{"compound": "Co17Hf2", "space_group": "R-3m", "method": "DFT-r2SCAN", "net magnetization [μB per atom]": 1.45}
{"compound": "MgIr2", "space_group": "P63/mmc", "system": "(11-22) surface", "method": "DFT-r2SCAN", "work function [eV]": 4.57}
{"compound": "CuSSeTb", "space_group": "P21/c", "system": "(11-1) facet", "method": "DFT-r2SCAN", "remark": "4f levels left out", "E_vac − E_VBM [eV]": 5.24}
{"compound": "CaF6HgRb2", "space_group": "P21/m", "method": "DFT-r2SCAN", "density [g/cc]": 4.87, "decomposition energy ΔE_d (compound minus competing phases) [meV per atom]": 2, "cohesive energy (E_coh) [eV atom⁻¹]": 3.88}
{"compound": "Cu4GeO4", "space_group": "I-4m2", "method": "DFT-HSE06", "E_f [eV atom⁻¹]": -0.84}
{"compound": "Gd2O2Se2V", "space_group": "R-3m", "method": "DFT-r2SCAN", "density [g/cc]": 7.21, "decomposition energy ΔE_d (compound minus competing phases) [meV per atom]": 25, "cohesive energy (E_coh) [eV atom⁻¹]": 6.01}
{"compound": "HgIrZr", "space_group": "Cmcm", "system": "(021) facet", "method": "DFT (LDA)", "work function [eV]": 4.47}
{"compound": "SiTe2", "space_group": "I-42d", "system": "ISPIN = 1", "method": "r2SCAN+rVV10", "mean atomic volume [Å³/atom]": 33.2}
{"compound": "CdCu2GeSe2Te2", "space_group": "C2", "method": "r2SCAN+rVV10", "mean atomic volume [Å³/atom]": 25.4}
{"compound": "AcAs2Ni2", "space_group": "I4/mmm", "system": "(102) facet, ISPIN = 1", "method": "DFT-r2SCAN", "work function [eV]": 3.91}
{"compound": "N16Sc12Zr3", "space_group": "Im-3m", "method": "DFT-r2SCAN", "density [g/cc]": 4.67, "cohesive energy (E_coh) [eV atom⁻¹]": 6.64}
{"compound": "O3RbW", "space_group": "Pm-3m", "system": "(100) facet", "method": "r2SCAN+rVV10", "γ_surf [J m⁻²]": 1.12}
{"compound": "La3O5TeY", "space_group": "P3m1", "method": "DFT-r2SCAN", "E_f [eV atom⁻¹]": -3.43}
{"compound": "I2O24Rb2Sb6W", "space_group": "P-3m1", "system": "(0001) facet", "method": "HSE06, as a correction to r2SCAN+rVV10", "HSE06 ionisation potential (IP) [eV]": 5.70, "HSE06 electron affinity of the most stable surface [eV]": 1.67}
{"compound": "In2Mn2N5Ti4", "space_group": "P-3m1", "system": "V_In⁰ center, indium chemical potential at its upper limit", "method": "DFT-r2SCAN", "formation energy [eV]": 0.04}
{"compound": "BaNbO6SnTl", "space_group": "F-43m", "method": "DFT-r2SCAN", "E_f [eV atom⁻¹]": -2.38}